1. clean Rh(111) surface after uptake of 8.0 O atoms/nm², 0.75 nm² supercell: r2SCAN+rVV10 (remark: from a provisional projection; r2SCAN+rVV10's magnetism here may be an artefact) initial-state average ICOHP of the back bonds to Rh left unbroken, for surface Rh that gains 1 added O neighbors -1.27 eV, final-state average ICOHP of the unbroken back bonds to Rh of surface Rh atoms having 1 added O neighbors -1.14 eV